r²SCAN gives MgAlO(PO4) [P21/c] a ratio of bulk modulus to shear modulus of 2.00, a longitudinal sound velocity vL of 7.94 km s⁻¹, a transverse sound velocity of 4.35 km s⁻¹, a mean sound velocity vm of 4.85 km s⁻¹, a T_Debye of 629 K and a minimum lattice contribution to the thermal conductivity of 1.8 W/mK. r²SCAN predicts that Ba4SrInAl5 [P-6m2] (remark: metallic, and in good metals electrons carry most of the heat) has a ratio of bulk modulus to shear modulus of 1.72, a longitudinal sound velocity vL of 3.51 km s⁻¹, a transverse sound velocity of 2.01 km s⁻¹, a mean sound velocity vm of 2.23 km s⁻¹, a T_Debye of 208 K and a minimum lattice contribution to the thermal conductivity of 0.41 W/mK. r²SCAN gives CaLaPd5As2 [P4/mmm] (remark: metallic, and in good metals electrons carry most of the heat) a ratio of bulk modulus to shear modulus of 3.14, a longitudinal sound velocity vL of 4.20 km s⁻¹, a transverse sound velocity of 1.99 km s⁻¹, a mean sound velocity vm of 2.23 km s⁻¹, a T_Debye of 252 K and a minimum lattice contribution to the thermal conductivity of 0.65 W/mK. r²SCAN gives ZnGa₂O₄ [Imma, no. 74] a ratio of bulk modulus to shear modulus of 2.34, a longitudinal sound velocity vL of 7.20 km s⁻¹, a transverse sound velocity of 3.76 km s⁻¹, a mean sound velocity vm of 4.20 km s⁻¹, a T_Debye of 576 K and a minimum lattice contribution to the thermal conductivity of 1.7 W/mK. r²SCAN predicts that La₂Ru₂In [C2/c, no. 15] (remark: metallic, and in good metals electrons carry most of the heat) has a ratio of bulk modulus to shear modulus of 2.44, a longitudinal sound velocity vL of 3.71 km s⁻¹, a transverse sound velocity of 1.91 km s⁻¹, a mean sound velocity vm of 2.14 km s⁻¹, a T_Debye of 221 K and a minimum lattice contribution to the thermal conductivity of 0.50 W/mK. r²SCAN predicts that Sc₂CuSi₃ [Fmmm, no. 69] (remark: metallic, and in good metals electrons carry most of the heat) has a ratio of bulk modulus to shear modulus of 1.51, a longitudinal sound velocity vL of 7.25 km s⁻¹, a transverse sound velocity of 4.30 km s⁻¹, a mean sound velocity vm of 4.76 km s⁻¹, a T_Debye of 557 K and a minimum lattice contribution to the thermal conductivity of 1.4 W/mK. r²SCAN gives ZrWRh6 [P4/mmm] (remark: metallic, and in good metals electrons carry most of the heat) a ratio of bulk modulus to shear modulus of 1.74, a longitudinal sound velocity vL of 6.09 km s⁻¹, a transverse sound velocity of 3.48 km s⁻¹, a mean sound velocity vm of 3.86 km s⁻¹, a T_Debye of 471 K and a minimum lattice contribution to the thermal conductivity of 1.2 W/mK. r²SCAN predicts that Y₂FeNiC [P4/mmm, no. 123] (remark: metallic, and in good metals electrons carry most of the heat) has a ratio of bulk modulus to shear modulus of 1.76, a longitudinal sound velocity vL of 5.62 km s⁻¹, a transverse sound velocity of 3.19 km s⁻¹, a mean sound velocity vm of 3.55 km s⁻¹, a T_Debye of 406 K and a minimum lattice contribution to the thermal conductivity of 0.99 W/mK. r2SCAN+rVV10 gives SrCaSn2P2 [P4mm] (remark: metallic, and in good metals electrons carry most of the heat) a ratio of bulk modulus to shear modulus of 1.72, a longitudinal sound velocity vL of 4.50 km s⁻¹, a transverse sound velocity of 2.57 km s⁻¹, a mean sound velocity vm of 2.86 km s⁻¹, a T_Debye of 284 K and a minimum lattice contribution to the thermal conductivity of 0.60 W/mK. r²SCAN gives BaAg₂AlF₈ [P1̄, no. 2] a ratio of bulk modulus to shear modulus of 2.58, a longitudinal sound velocity vL of 3.70 km s⁻¹, a transverse sound velocity of 1.87 km s⁻¹, a mean sound velocity vm of 2.10 km s⁻¹, a T_Debye of 263 K and a minimum lattice contribution to the thermal conductivity of 0.73 W/mK. r²SCAN gives Ca₁₂Cu₆Al [Im3̄, no. 204] (remark: metallic, and in good metals electrons carry most of the heat) a ratio of bulk modulus to shear modulus of 2.21, a longitudinal sound velocity vL of 4.08 km s⁻¹, a transverse sound velocity of 2.17 km s⁻¹, a mean sound velocity vm of 2.42 km s⁻¹, a T_Debye of 237 K and a minimum lattice contribution to the thermal conductivity of 0.50 W/mK. r²SCAN predicts that SrAlSi₅O₂N₇ [P1, no. 1] has a ratio of bulk modulus to shear modulus of 2.03, a longitudinal sound velocity vL of 8.77 km s⁻¹, a transverse sound velocity of 4.78 km s⁻¹, a mean sound velocity vm of 5.33 km s⁻¹, a T_Debye of 690 K and a minimum lattice contribution to the thermal conductivity of 1.9 W/mK. r²SCAN predicts that Ni₈Ga₂Si [C2/m, no. 12] (remark: metallic, and in good metals electrons carry most of the heat) has a ratio of bulk modulus to shear modulus of 3.30, a longitudinal sound velocity vL of 5.75 km s⁻¹, a transverse sound velocity of 2.67 km s⁻¹, a mean sound velocity vm of 3.01 km s⁻¹, a T_Debye of 404 K and a minimum lattice contribution to the thermal conductivity of 1.3 W/mK. r2SCAN+rVV10 gives CsSnBi [P6₃mc, no. 186] a ratio of bulk modulus to shear modulus of 1.84, a longitudinal sound velocity vL of 2.55 km s⁻¹, a transverse sound velocity of 1.43 km s⁻¹, a mean sound velocity vm of 1.59 km s⁻¹, a T_Debye of 136 K and a minimum lattice contribution to the thermal conductivity of 0.25 W/mK. r²SCAN gives HfCrRuAl [F4̄3m, no. 216] a ratio of bulk modulus to shear modulus of 1.59, a longitudinal sound velocity vL of 5.68 km s⁻¹, a transverse sound velocity of 3.32 km s⁻¹, a mean sound velocity vm of 3.68 km s⁻¹, a T_Debye of 440 K and a minimum lattice contribution to the thermal conductivity of 1.1 W/mK. r²SCAN predicts that RhHf3S6 [R-3] (remark: metallic, and in good metals electrons carry most of the heat) has a ratio of bulk modulus to shear modulus of 1.55, a longitudinal sound velocity vL of 4.33 km s⁻¹, a transverse sound velocity of 2.55 km s⁻¹, a mean sound velocity vm of 2.83 km s⁻¹, a T_Debye of 312 K and a minimum lattice contribution to the thermal conductivity of 0.72 W/mK.